Computed values

compound & case & functional & remark & quadrupole coupling C_Q of ¹⁷O [MHz] \\
\hline
amorphous InGaZnO4 generated with a cooling rate of 3 K/ps & O atom (bonded to 3 In and 1 Zn; 3.26 Å from the defect) at interstitial H (charge +1; as a hydroxyl; nearest metals In at 2.3 Å, Zn at 2.4 Å, Zn at 2.4 Å, Ga at 2.7 Å and In at 2.8 Å) & HSE06 on r2SCAN geometries & such values missed their lab check; a learned potential made the glass; includes a lasting rearrangement of the glass; the sign means little, as η is near 1 & -1.59 \\